crystal	space group	system	theory	remark	result
ZnCu2Au	Pmmm	(110) surface, 17.4 Å thick film	DFT-r2SCAN	-	⟨dNN⟩ 2.588 Å; geometric slab thickness excluding atomic radii 15.55 Å; min. internuclear distance 2.553 Å
Pt2BaAs	I-42d	(110) surface, 7.3 Å thick film	DFT-r2SCAN	-	⟨dNN⟩ 2.585 Å; geometric slab thickness excluding atomic radii 6.940 Å; min. internuclear distance 2.339 Å
Sc4RuCu2Ga	R-3m	(10-10) surface, 3.9 Å film	DFT-r2SCAN	-	⟨dNN⟩ 2.553 Å; geometric slab thickness excluding atomic radii 3.424 Å; min. internuclear distance 2.358 Å
PdRh	P-3m1	(0001) surface, 8.9 Å thick film	DFT-r2SCAN	-	⟨dNN⟩ 2.670 Å; geometric slab thickness excluding atomic radii 6.639 Å; min. internuclear distance 2.622 Å
cubic zinc peroxide	-	(001) surface, 4.9 Å thick film	DFT-HSE06	-	⟨dNN⟩ 1.659 Å; geometric slab thickness excluding atomic radii 3.272 Å; min. internuclear distance 1.470 Å
PtNb	-	(100)-cut slab, thickness ≈ 9 Å, V substituted for the outermost Nb	DFT-PBEsol	-	⟨dNN⟩ 2.626 Å; height difference Δz between the highest and lowest atoms 6.753 Å; distance from a substituted site to the nearest host atom in the film 2.610 Å
Al2In3P3Sb2	R3m	(11-20) surface, 6.3 Å thick film	DFT-r2SCAN	-	⟨dNN⟩ 2.521 Å; geometric slab thickness excluding atomic radii 5.310 Å; min. internuclear distance 2.315 Å
Mo2WV2	R-3m	(0001) surface, 8.9 Å thick film	DFT-r2SCAN	-	⟨dNN⟩ 2.470 Å; geometric slab thickness excluding atomic radii 7.418 Å; min. internuclear distance 2.352 Å
CoMoNbTi	Imm2	(010) surface, 8.5 Å thick film	DFT-r2SCAN	-	⟨dNN⟩ 2.532 Å; geometric slab thickness excluding atomic radii 6.424 Å; min. internuclear distance 2.411 Å
CoPuC2	Amm2	(010) surface, 11.2 Å thick film	DFT-PBEsol	doubtful	⟨dNN⟩ 1.805 Å; geometric slab thickness excluding atomic radii 10.17 Å; min. internuclear distance 1.354 Å
Ni3Pt3Mo	P6_3/m	(0001) surface, 8.6 Å thick film	DFT-r2SCAN	-	⟨dNN⟩ 2.517 Å; geometric slab thickness excluding atomic radii 6.549 Å; min. internuclear distance 2.463 Å
Hf6Sn2Ge	-	(10-10) film, about 13 Å thick (on the ordered crystal's own axes), with Zn for the outermost Sn	DFT-PBEsol	-	⟨dNN⟩ 2.769 Å; height difference Δz between the highest and lowest atoms 11.13 Å; distance from a substituted site to the nearest host atom in the film 2.709 Å
TiS2I2	C2/m	nanosheet, 1 monolayer	r2SCAN+D3(BJ)	-	⟨dNN⟩ 2.437 Å; height difference Δz between the highest and lowest atoms 3.849 Å; a 7.115 Å; cell length b 11.83 Å
PtV3Zr2	P6_3/mmc	(10-10) surface, 8.8 Å thick film	DFT-r2SCAN	-	⟨dNN⟩ 2.578 Å; geometric slab thickness excluding atomic radii 7.197 Å; min. internuclear distance 2.353 Å
AlB3N4	R3m	(11-20) surface, 5.4 Å thick film	DFT-HSE06	-	⟨dNN⟩ 1.470 Å; geometric slab thickness excluding atomic radii 4.875 Å; min. internuclear distance 1.396 Å
CoTi2	I4/mmm	(110) surface, 10.4 Å thick film	DFT-PBEsol	-	⟨dNN⟩ 2.449 Å; geometric slab thickness excluding atomic radii 8.287 Å; min. internuclear distance 2.411 Å
AlPdLu	P-62m	(10-10) surface, 18.6 Å thick film	DFT-r2SCAN	-	⟨dNN⟩ 2.709 Å; geometric slab thickness excluding atomic radii 17.30 Å; min. internuclear distance 2.580 Å
FeTaTi2	P4/mmm	(110) surface, 8.4 Å thick film	DFT-r2SCAN	-	⟨dNN⟩ 2.519 Å; geometric slab thickness excluding atomic radii 6.299 Å; min. internuclear distance 2.387 Å
low-cristobalite aluminum orthophosphate	-	(110) surface, 10.2 Å thick film	DFT-r2SCAN	doubtful	⟨dNN⟩ 1.565 Å; geometric slab thickness excluding atomic radii 6.693 Å; min. internuclear distance 1.506 Å
CoLa4Cl5	C2/m	(100) surface, 16.0 Å thick film	DFT-r2SCAN	-	⟨dNN⟩ 2.750 Å; geometric slab thickness excluding atomic radii 14.33 Å; min. internuclear distance 2.357 Å
Pd5Cu2Sb	I4/mmm	(100) surface, 10.1 Å film	DFT-r2SCAN	-	⟨dNN⟩ 2.608 Å; geometric slab thickness excluding atomic radii 8.110 Å; min. internuclear distance 2.537 Å
YAgSe2	P-421m	(100) surface, 16.6 Å film	DFT-HSE06	-	⟨dNN⟩ 2.672 Å; geometric slab thickness excluding atomic radii 16.66 Å; min. internuclear distance 2.518 Å
Zn2Cd2MgS5	Cm	(010) surface, 7.9 Å thick film	DFT-HSE06	-	⟨dNN⟩ 2.348 Å; geometric slab thickness excluding atomic radii 6.466 Å; min. internuclear distance 2.263 Å
AlCuBaSi2	I-4m2	(100) surface, 8.7 Å thick film	DFT-r2SCAN	-	⟨dNN⟩ 2.633 Å; geometric slab thickness excluding atomic radii 7.022 Å; min. internuclear distance 2.420 Å
3R-AgScO2	-	(11-20) surface, 4.8 Å thick film	DFT-HSE06	-	⟨dNN⟩ 2.018 Å; geometric slab thickness excluding atomic radii 3.123 Å; min. internuclear distance 1.977 Å
Bi3Sr4Ba2O2	I4/mmm	(101) surface, 14.9 Å thick film	DFT-r2SCAN	-	⟨dNN⟩ 2.796 Å; geometric slab thickness excluding atomic radii 14.10 Å; min. internuclear distance 2.455 Å
ZnLiFrPo2	I-4m2	(100) surface, 4.6 Å thick film	DFT-HSE06	-	⟨dNN⟩ 2.934 Å; geometric slab thickness excluding atomic radii 5.847 Å; min. internuclear distance 2.635 Å
Zn5PdPt4	P4/mmm	(101) surface, 11.2 Å thick film	DFT-r2SCAN	-	⟨dNN⟩ 2.592 Å; geometric slab thickness excluding atomic radii 10.60 Å; min. internuclear distance 2.535 Å
InSc2YN4	Imma	(110) surface, 11.5 Å thick film	DFT-r2SCAN	-	⟨dNN⟩ 2.254 Å; geometric slab thickness excluding atomic radii 9.498 Å; min. internuclear distance 2.151 Å
ZnRh2Y2	C2/c	(100) surface, 14.3 Å thick film	DFT-r2SCAN	-	⟨dNN⟩ 2.643 Å; geometric slab thickness excluding atomic radii 12.54 Å; min. internuclear distance 2.533 Å
CuAu3	I4/mmm	(100) surface, 5.9 Å thick film	DFT-r2SCAN	-	⟨dNN⟩ 2.772 Å; geometric slab thickness excluding atomic radii 4.080 Å; min. internuclear distance 2.700 Å
MnFe2Ge	F-43m	(110) surface, 6.0 Å film	DFT-PBEsol	-	⟨dNN⟩ 2.403 Å; geometric slab thickness excluding atomic radii 4.311 Å; min. internuclear distance 2.363 Å